Simulation summary

Within RPBE//rev-vdW-DF2, the reaction AlH(Cp)* → AlH* + (Cp)* on Al-terminated D023-ZrAl3(110) is found to have an intrinsic activation energy of the surface step, from the adsorbed reactant of 0.49 eV.
Within HISS, an interstitial H atom near the interface of an Al<sub>2</sub>O<sub>3</sub> layer on Si(001) (0.5 Å into the amorphous Al2O3 from interface 1, the upper (001) face of Si against Al2O3, bonded to 1 O at charge +1, bonded to 1 Al at charge -1) (remark: one site in one model; a metastable level in HSE06; its rebonding leaves an atom further out short of a bond; the same calculation in HSE06 missed its lab check) is found to have a (0/-1) charge transition level above the Si VBM of 1.22 eV.
interstitial O in amorphous In-Ga-Zn oxide (In:Ga:Zn = 1:3:2) (at a site where it rests at charge 0 as a peroxide ion, with O bonded to Ga at 1.94 Å, Ga at 2.12 Å, and O bonded to Zn at 2.02 Å, Ga at 2.16 Å, Zn at 2.19 Å) was studied in HSE (remark: a learned potential made the glass; not checked against measurements, and a related check on crystals missed; a single hole may be bound too weakly; one site in one model; a lower form of another sort isn't counted), where its effective Hubbard correlation energy U of the defect equals -0.53 eV.
Within HSE, F on O's site next to Y on Zr's site in monoclinic ZrO2 (P21/c) (charge -1, spin 1/2, on the O site with 3 Zr at a mean 2.09 Å, about C1 symmetry, nucleus: Zr with 7 O at 2.08 to 2.26 Å, 3.24 Å from the atom with the most spin) (remark: hardly checked against measurements for such a metal; much of the isotropic part may be the PAW potential's error; the isotropic part is numerically unsure by about 3 MHz; the orbital term is left out, and may be large; the isotropic part lacks core polarization) is found to have an a<sub>iso</sub>(⁹¹Zr) of 30.9 MHz.
Within r²SCAN, an O atom (bonded to 1 Ga and 2 Zn; 2.64 Å from the defect) at an O vacancy holding one H (charge -1; as H on metal; the missing O was bonded to 2 In, 1 Ga and 1 Zn; nearest metals Ga at 1.6 Å, In at 2.1 Å, In at 2.2 Å, Zn at 2.9 Å and Zn at 3.0 Å) in amorphous In-Ga-Zn oxide (In:Ga:Zn = 3:2:1) (remark: not checked against measurements; a learned potential made the glass; it may ionize in a larger cell; metals trap two of the electrons, and in HSE06 such forms are almost never as stable as charge +1; without the cell's charged background, about 0.2 eV higher per unit of positive charge; with the core hole its sign may differ) is found to have an O 1s XPS binding energy shift (initial-state approximation) referenced to the mean of all O sites in the defect-free film of -0.68 eV and an initial-state ΔBE(O 1s) vs. the same atom without the defect of -0.26 eV.
An ordered monolayer of the carboxylic acid C7H6O2 (R-COOH → RCOO* + H*, R = phenyl, H* on a surface anion) on bare (10-10)-oriented GaN surface (4.06 × 10¹⁴ molecules/cm², 2 per cell) was studied in rev-vdW-DF2 (remark: this kind of calculation missed its lab check), where its monolayer thickness (top atom of the uncoated surface to top atom of the molecules, excluding H) equals 6.0 Å.
Within rev-vdW-DF2//r2SCAN+rVV10, acetic acid adsorbed on α-quartz SiO2(0001) with 9.7 F per nm² (molecular adsorbate, areal density 0.70 nm⁻²) (remark: not checked against measurements) is found to have a binding energy to the surface (negative if bound) of -0.33 eV.
PF3 adsorbed on Rh(111) precovered with 6.0 P per nm² (1.01 nm² cell) was studied in RPBE//rev-vdW-DF2 (remark: the same calculation in rev-vdW-DF2 missed its lab check on clean surfaces), where its ΔE<sub>ads</sub> (negative for stable adsorption) equals -0.72 eV and its ΔE<sub>ads</sub> relative to the clean surface (positive = weaker adsorption) equals 0.48 eV.
Within HSE06 on r2SCAN geometries, an interstitial Be atom in porous organosilicate glass (SiCOH) with two methyls per three Si atoms (charge state 0, averaged over the lowest-energy site in each cell) (remark: not checked against measurements; the glass is a bond-switching model) is found to have an incorporation energy relative to an isolated Be atom of -3.10 eV.
Within HSE06-D3(BJ)//r2SCAN+rVV10, the ligand transfer F* + BFCl2 → Cl* + BF2Cl, which hands Cl to a top Zn atom (originally bonded to 4 F and 1 O) on surface-fluorinated wurtzite ZnO(10-10), θ(F) = 11.9 nm⁻² (1.34 nm² supercell) (remark: not checked against measurements; the surface is metastable, as it has a lower form) is found to have a pre-reaction adsorption energy, negative for a bound state of -1.09 eV, a reaction energy ΔE = E(separated products) − E(separated reactants) of -1.23 eV, a reaction energy before product desorption, relative to the separated reactants of -2.14 eV and a product desorption energy of 0.91 eV.
Within DD-r2SCAN, a P substitutional on Si complexed with a Ge substitutional on Si in beta-Si<sub>3</sub>N<sub>4</sub> (P6<sub>3</sub>/m) (total magnetic moment 1 μB for q = -2 and 0 μB for q = -3) (remark: it has rearranged away from the named sites; one charge is never the lowest (negative U); the pair isn't bound at some charges; such values missed their lab check) is found to have an E(q = -2, R<sub>eq</sub> of q = -3) − E(q = -2, R<sub>eq</sub> of q = -2) of 1.40 eV, a Huang–Rhys factor for lattice relaxation after the charge-state change -3 → -2, evaluated in charge state -2 of 28, an effective phonon energy ħΩ in charge state -2, along the -2/-3 configuration coordinate of 45 meV, an E(q = -3, R<sub>eq</sub> of q = -2) − E(q = -3, R<sub>eq</sub> of q = -3) of 1.34 eV, a Huang–Rhys factor for lattice relaxation after the charge-state change -2 → -3, evaluated in charge state -3 of 23 and an effective phonon energy ħΩ in charge state -3, along the -2/-3 configuration coordinate of 53 meV.
Within G0W0 from r2SCAN + r2SCAN relaxation energies, Pt on Zn's site in zinc-blende ZnS (F-43m) (remark: spin-orbit coupling matters here, and is left out; less sure for a partly filled d or f shell; the host's gap may be too narrow; not converged with the cell's size; not checked against measurements) is found to have a (-1/-2) CTL above the VBM of 3.07 eV.
The etch step (*Si)2CH2 + H(g) → (*Si)CH3 + *Si• (H• breaking the C-Si back bond, from the C side; once the site has reacted with 1 H2) on 4H-SiC(000-1), with one H on each top C atom (0.98 nm² cell) was studied in transition-state theory on r2SCAN+rVV10 (remark: this method missed its lab check on barriers; a lower path may exist; for an etchant aimed at that atom, though a free one may go elsewhere; on the hexagonally stacked one of this polytype's two terraces; semilocal DFT tends to lower or remove radicals' barriers), where its decadic logarithm of the barrier-crossing frequency per vacant site in s⁻¹ from the gas at 1 Torr and 25 °C equals 0.6, its decadic logarithm of the barrier-crossing frequency per vacant site in s⁻¹ from the gas at 1 Torr and 250 °C equals 2.5 and its decadic logarithm of the barrier-crossing frequency per vacant site in s⁻¹ from the gas at 1 Torr and 600 °C equals 3.6.
Within LAK on r2SCAN geometries, an O atom (bonded to 1 In and 2 Ga; 3.64 Å from the defect) at interstitial H (charge +1; as a hydroxyl; nearest metals Ga at 2.4 Å, Ga at 2.8 Å, Ga at 2.8 Å, Zn at 2.8 Å and Ga at 2.9 Å) in non-crystalline In–Ga–Zn oxide with [In]:[Ga]:[Zn] = 1:2:1 (remark: such values missed their lab check; a learned potential made the glass; includes a lasting rearrangement of the glass) is found to have an oxygen-17 quadrupolar coupling C_Q of 4.59 MHz.
Within CCSD(T)//ωB97X-D3(BJ), the gas-phase dissociative electron attachment e⁻ + TiCp(OMe) → Ti(OMe)⁻ + Cp (remark: not checked against measurements) is found to have an E<sub>th</sub> (thermochemical, 0 K) of 4.02 eV.
Ti substituting for Ni at the coincidence interface of NiAl(110) with bcc Ta(110) (one solute atom per 0.70 nm², matched at 2:3 surface cells, rotated by 0°, Ta strained by 0.1% and 0.1%) was studied in r²SCAN (remark: this method missed its lab check; an idealized interface, with no sites tried inside the Ta; the conductor would break within itself first), where its Rice-Wang change in work of separation per solute atom, solute on the Ta fracture surface (negative if embrittling) equals 0.50 eV and its Δ(2γ_int), solute on the Ta fracture surface equals 0.12 J m-2.
Within PBEsol ΔSCF on r2SCAN+rVV10 geometries, a C atom (bonded to 3 H and C; one of 8 alike) of intact adsorbed Ti(OiPr)4 on bare, unpassivated NiSi(010) (space group No. 62, Pnma setting, b shortest) (adsorbed at an areal density of 0.44/nm²) (remark: not checked against measurements; the thin slab distorts; the surface is metastable, as it has a lower form; partly dissociated, with a bond stretched by over 18%) is found to have a core-level C 1s binding-energy shift (relative to C bonded to 3 H and C in gaseous Ti(OiPr)4, after adding the adsorbate-free surface's work function) of -0.20 eV.
Rh(CH<sub>2</sub>CHCH<sub>2</sub>)(CO)<sub>2</sub>* → Rh(CH<sub>2</sub>CHCH<sub>2</sub>)(CO)* + CO* on Al(CH<sub>3</sub>)-precovered (4.0 nm⁻²) Al/Rh-terminated RhAl(110) (supercell area of 1.01 nm²) was studied in r2SCAN+rVV10//rev-vdW-DF2 (remark: the same calculation in rev-vdW-DF2 missed its lab check on clean surfaces' barriers; an adsorbed state may be short-lived), where its intrinsic activation energy of the surface step, from the adsorbed reactant equals 0.15 eV.
Within r2SCAN ΔSCF on r2SCAN+rVV10 geometries, a C atom (bonded to 3 F and C; one of 2 alike) of intact adsorbed hexafluoroacetylacetone (enol) on hydroxylated hexagonal La2O3(0001), with 10.0 OH per nm² (coverage 0.83 per nm²) (remark: not checked against measurements; one of several forms of this termination; the surface is metastable, as it has a lower form; a bond of the surface opens) is found to have an initial-state part of the C 1s shift (relative to C bonded to 3 F and C in gaseous Hhfac, a mean over 2 such atoms) of -2.05 eV.
B in an interstitial position in ZrC (Fm-3m) (energetically preferred site, B with 3 C and 1 Zr neighbors, B<sub>2</sub>H<sub>6</sub> as the B source, H<sub>2</sub> released) was studied in PBEsol on rescaled r2SCAN geometries (remark: not checked against measurements), where its dissolution energy neglecting zero-point vibrations equals 2.43 eV and its energy of solution corrected for zero-point vibrations using r2SCAN frequencies equals 2.12 eV.
Within HSE06 on r2SCAN geometries, an O atom (bonded to 2 In and 1 Ga; 2.86 Å from the defect) at an O vacancy holding one H (charge +1; as H on metal; the missing O was bonded to 2 In and 2 Ga; nearest metals Ga at 2.1 Å, In at 2.2 Å, Ga at 2.4 Å, In at 2.9 Å and In at 3.4 Å) in indium gallium oxide (amorphous, 1 In per 1 Ga) (remark: such values missed their lab check; a learned potential made the glass; the structure isn't a minimum in HSE06; the sign means little, as η is near 1) is found to have an oxygen-17 quadrupolar coupling C_Q of 5.46 MHz.
Au diffusing by the vacancy mechanism in Ti<sub>2</sub>CN (I4<sub>1</sub>/amd) (alloy with ordered site occupancy, diffusing atom at a Ti lattice site, forming a pair with a missing Ti atom) was studied in r²SCAN (remark: this method missed its lab check; diffusion in real samples may be far faster), where its activation energy of diffusion with equilibrium vacancies, referenced to bulk Ti equals 8.25 eV.
Within optB88-vdW//rev-vdW-DF2, CH3C(O)2CHC(CH3)O adsorbed on Pt(111) (remark: the same calculation in rev-vdW-DF2 missed its lab check) is found to have a formation energy referenced to gas-phase CH<sub>4</sub>, H<sub>2</sub>O and H<sub>2</sub> of 5.99 eV.
O_i near the a-SiO<sub>2</sub>/a-InGaZnO<sub>4</sub> interface (1.8 Å into the amorphous InGaZnO4 from interface 1, bonded to 1 In + 1 Si + 1 Zn at charge +2, bonded to 1 In + 1 Si + 1 Zn at charge -2, Fermi level at the VBM of amorphous InGaZnO4, against O2 molecules) was studied in r²SCAN (remark: one site in one model; the defect moves or rebonds away from this site; not converged with the cell's size; its depth differs with its charge; not checked against measurements), where its ΔH<sub>f</sub> (q = +2) equals 0.25 eV.